First-principles data

When gaseous GaMe(AsH3) (name: (arsine)(methyl)gallium) is calculated with G0W0@ωB97X-D3(BJ)//ωB97X-D3(BJ) (remark: not checked against measurements), the vertical ionization energy from occupied level 8 (counted from the HOMO, degenerate levels as one) is 25.3 eV.
When gaseous AsH2(vinyl) (name: vinylarsine) is calculated with G0W0@ωB97X-D3(BJ)//ωB97X-D3(BJ) (remark: not checked against measurements), the vertical ionization energy from occupied level 8 (counted from the HOMO, degenerate levels as one) is 20.7 eV and the vertical ionization energy from occupied level 9 (counted from the HOMO, degenerate levels as one) is 24.6 eV.
We ran G0W0@ωB97X-D3(BJ)//ωB97X-D3(BJ) on gaseous AlMe3(NHMe2) (name: (dimethylamine)trimethylaluminium) (remark: not checked against measurements) and found that its vertical ionization energy from occupied level 8 (counted from the HOMO, degenerate levels as one) is 17.0 eV, its vertical ionization energy from occupied level 9 (counted from the HOMO, degenerate levels as one) is 18.1 eV, its vertical ionization energy from occupied level 10 (counted from the HOMO, degenerate levels as one) is 21.0 eV, its vertical ionization energy from occupied level 11 (counted from the HOMO, degenerate levels as one) is 22.2 eV, its vertical ionization energy from occupied level 12 (counted from the HOMO, degenerate levels as one) is 24.0 eV and its vertical ionization energy from occupied level 13 (counted from the HOMO, degenerate levels as one) is 29.8 eV.
When gaseous InH2(hmds) (name: (bis(trimethylsilyl)amido)dihydridoindium) is calculated with G0W0@ωB97X-D3(BJ)//ωB97X-D3(BJ) (remark: not checked against measurements), the vertical ionization energy from occupied level 8 (counted from the HOMO, degenerate levels as one) is 13.8 eV, the vertical ionization energy from occupied level 9 (counted from the HOMO, degenerate levels as one) is 14.1 eV, the vertical ionization energy from occupied level 10 (counted from the HOMO, degenerate levels as one) is 14.5 eV, the vertical ionization energy from occupied level 11 (counted from the HOMO, degenerate levels as one) is 15.3 eV, the vertical ionization energy from occupied level 12 (counted from the HOMO, degenerate levels as one) is 16.2 eV and the vertical ionization energy from occupied level 13 (counted from the HOMO, degenerate levels as one) is 21.9 eV.
When gaseous SnCl3(NHMe) (name: trichloro(methylamido)tin) is calculated with G0W0@ωB97X-D3(BJ)//ωB97X-D3(BJ) (remark: not checked against measurements), the vertical ionization energy from occupied level 8 (counted from the HOMO, degenerate levels as one) is 15.6 eV, the vertical ionization energy from occupied level 9 (counted from the HOMO, degenerate levels as one) is 16.5 eV, the vertical ionization energy from occupied level 10 (counted from the HOMO, degenerate levels as one) is 17.7 eV, the vertical ionization energy from occupied level 11 (counted from the HOMO, degenerate levels as one) is 22.3 eV, the vertical ionization energy from occupied level 12 (counted from the HOMO, degenerate levels as one) is 25.0 eV and the vertical ionization energy from occupied level 13 (counted from the HOMO, degenerate levels as one) is 25.7 eV.
We ran G0W0@ωB97X-D3(BJ)//ωB97X-D3(BJ) on gaseous SbCl2(NHMe) (name: dichloro(methylamido)antimony) (remark: not checked against measurements) and found that its vertical ionization energy from occupied level 8 (counted from the HOMO, degenerate levels as one) is 14.8 eV, its vertical ionization energy from occupied level 9 (counted from the HOMO, degenerate levels as one) is 15.2 eV, its vertical ionization energy from occupied level 10 (counted from the HOMO, degenerate levels as one) is 16.3 eV, its vertical ionization energy from occupied level 11 (counted from the HOMO, degenerate levels as one) is 18.3 eV, its vertical ionization energy from occupied level 12 (counted from the HOMO, degenerate levels as one) is 22.1 eV and its vertical ionization energy from occupied level 13 (counted from the HOMO, degenerate levels as one) is 24.5 eV.
We ran G0W0@ωB97X-D3(BJ)//ωB97X-D3(BJ) on gaseous Sn(allyl)2 (name: bis(allyl)tin) (remark: not checked against measurements) and found that its vertical ionization energy from occupied level 8 (counted from the HOMO, degenerate levels as one) is 14.4 eV, its vertical ionization energy from occupied level 9 (counted from the HOMO, degenerate levels as one) is 14.8 eV, its vertical ionization energy from occupied level 10 (counted from the HOMO, degenerate levels as one) is 14.9 eV, its vertical ionization energy from occupied level 11 (counted from the HOMO, degenerate levels as one) is 15.5 eV, its vertical ionization energy from occupied level 12 (counted from the HOMO, degenerate levels as one) is 16.4 eV and its vertical ionization energy from occupied level 13 (counted from the HOMO, degenerate levels as one) is 18.2 eV.
When gaseous InMe2(OMe) (name: methoxodimethylindium) is calculated with G0W0@ωB97X-D3(BJ)//ωB97X-D3(BJ) (remark: not checked against measurements), the vertical ionization energy from occupied level 8 (counted from the HOMO, degenerate levels as one) is 15.1 eV, the vertical ionization energy from occupied level 9 (counted from the HOMO, degenerate levels as one) is 20.9 eV, the vertical ionization energy from occupied level 10 (counted from the HOMO, degenerate levels as one) is 21.8 eV, the vertical ionization energy from occupied level 11 (counted from the HOMO, degenerate levels as one) is 24.2 eV and the vertical ionization energy from occupied level 12 (counted from the HOMO, degenerate levels as one) is 29.3 eV.
We ran G0W0@ωB97X-D3(BJ)//ωB97X-D3(BJ) on gaseous InMe2(NMe2) (name: (dimethylamido)dimethylindium) (remark: not checked against measurements) and found that its vertical ionization energy from occupied level 8 (counted from the HOMO, degenerate levels as one) is 14.6 eV, its vertical ionization energy from occupied level 9 (counted from the HOMO, degenerate levels as one) is 14.9 eV, its vertical ionization energy from occupied level 10 (counted from the HOMO, degenerate levels as one) is 15.5 eV, its vertical ionization energy from occupied level 11 (counted from the HOMO, degenerate levels as one) is 19.4 eV, its vertical ionization energy from occupied level 12 (counted from the HOMO, degenerate levels as one) is 21.5 eV and its vertical ionization energy from occupied level 13 (counted from the HOMO, degenerate levels as one) is 22.4 eV.
We ran G0W0@ωB97X-D3(BJ)//ωB97X-D3(BJ) on gaseous In(OAc) (name: (acetato)indium) (remark: not checked against measurements) and found that its vertical ionization energy from occupied level 8 (counted from the HOMO, degenerate levels as one) is 15.8 eV, its vertical ionization energy from occupied level 9 (counted from the HOMO, degenerate levels as one) is 18.0 eV, its vertical ionization energy from occupied level 10 (counted from the HOMO, degenerate levels as one) is 24.0 eV, its vertical ionization energy from occupied level 11 (counted from the HOMO, degenerate levels as one) is 24.3 eV, its vertical ionization energy from occupied level 12 (counted from the HOMO, degenerate levels as one) is 24.5 eV and its vertical ionization energy from occupied level 13 (counted from the HOMO, degenerate levels as one) is 29.7 eV.